DFT results

At the r²SCAN level, LiIn2S3Br [R-3m] shows a magnitude of the S quadrupole coupling constant of 7.77 MHz, a highest-frequency S NQR line of 3.90 MHz, an electric field gradient Vzz at Br of 3.34 ×10²¹ V/m², an asymmetry parameter of the electric field gradient at Br of 0.00, a magnitude of the Br quadrupole coupling constant of 25.0 MHz and a highest-frequency Br NQR line of 12.5 MHz.
At the r²SCAN level, MgZr2Zn6 [P6/mmm] shows a magnitude of the Zr quadrupole coupling constant of 39.3 MHz, a highest-frequency Zr NQR line of 11.8 MHz, an electric field gradient Vzz at Zn of -6.62 ×10²¹ V/m², an asymmetry parameter of the electric field gradient at Zn of 0.48, a magnitude of the Zn quadrupole coupling constant of 19.5 MHz and a highest-frequency Zn NQR line of 5.62 MHz.
At the r2SCAN+rVV10 level, C10H9NO5S [P-1] shows a magnitude of the S quadrupole coupling constant of 9.75 MHz and a highest-frequency S NQR line of 4.91 MHz.
According to r2SCAN+rVV10, GdThAs2 [R-3m] has a magnitude of the Th quadrupole coupling constant of 175 MHz, a highest-frequency Th NQR line of 52.5 MHz, an electric field gradient Vzz at As of 0.38 ×10²¹ V/m², an asymmetry parameter of the electric field gradient at As of 0.03, a magnitude of the As quadrupole coupling constant of 2.87 MHz and a highest-frequency As NQR line of 1.43 MHz.
At the r²SCAN level, CaCoOS [P63mc] shows a magnitude of the Co quadrupole coupling constant of 32.0 MHz, a highest-frequency Co NQR line of 6.75 MHz, an electric field gradient Vzz at O of 3.60 ×10²¹ V/m², an asymmetry parameter of the electric field gradient at O of 0.07, a magnitude of the O quadrupole coupling constant of 2.23 MHz and a highest-frequency O NQR line of 0.668 MHz.
According to r2SCAN+rVV10, Na2Sc2USe6 [C2/m] has a magnitude of the Sc quadrupole coupling constant of 1.45 MHz and a highest-frequency Sc NQR line of 0.306 MHz.
According to r²SCAN, LaRuZn4 [Pmma] has a magnitude of the Ru quadrupole coupling constant of 139 MHz and a highest-frequency Ru NQR line of 39.1 MHz.
According to r²SCAN, ZnInGa3 [I4mm] has a magnitude of the In quadrupole coupling constant of 65.9 MHz and a highest-frequency In NQR line of 11.0 MHz.
At the r²SCAN level, SrVTeO6 [P-31c] shows a magnitude of the O quadrupole coupling constant of 5.33 MHz and a highest-frequency O NQR line of 1.55 MHz.
At the r²SCAN level, SmBi2O4I [P4/mmm] shows a magnitude of the O quadrupole coupling constant of 4.44 MHz, a highest-frequency O NQR line of 1.21 MHz, an electric field gradient Vzz at I of 11.2 ×10²¹ V/m², an asymmetry parameter of the electric field gradient at I of 0.00, a magnitude of the I quadrupole coupling constant of 187 MHz and a highest-frequency I NQR line of 56.1 MHz.
At the r²SCAN level, ordered Rb0.5Na0.5BF4 [R-3m] shows a magnitude of the Na quadrupole coupling constant of 1.76 MHz, a highest-frequency Na NQR line of 0.879 MHz, an electric field gradient Vzz at B of -0.084 ×10²¹ V/m², an asymmetry parameter of the electric field gradient at B of 0.00, a magnitude of the B quadrupole coupling constant of 0.082 MHz and a highest-frequency B NQR line of 0.041 MHz.
According to r²SCAN, PdCu4Al2 [I4/mmm] has a magnitude of the Al quadrupole coupling constant of 1.37 MHz and a highest-frequency Al NQR line of 0.409 MHz.
At the r²SCAN level, Y3RhGa3Si2 [P-62m] shows a magnitude of the Ga quadrupole coupling constant of 37.7 MHz, a highest-frequency Ga NQR line of 19.0 MHz, an electric field gradient Vzz at Si of -4.23 ×10²¹ V/m² and an asymmetry parameter of the electric field gradient at Si of 0.00.
At the r2SCAN+rVV10 level, Na3BaSr2As2P [Amm2] shows a magnitude of the Sr quadrupole coupling constant of 38.6 MHz, a highest-frequency Sr NQR line of 6.43 MHz, an electric field gradient Vzz at As of 2.38 ×10²¹ V/m², an asymmetry parameter of the electric field gradient at As of 0.93, a magnitude of the As quadrupole coupling constant of 17.9 MHz and a highest-frequency As NQR line of 10.2 MHz.
At the r²SCAN level, Sr2Zn3In4Al [P-4m2] shows a magnitude of the Al quadrupole coupling constant of 5.38 MHz and a highest-frequency Al NQR line of 1.61 MHz.
At the r²SCAN level, Ba2CaAu2 [P4/mbm] shows a magnitude of the Ca quadrupole coupling constant of 1.08 MHz and a highest-frequency Ca NQR line of 0.232 MHz.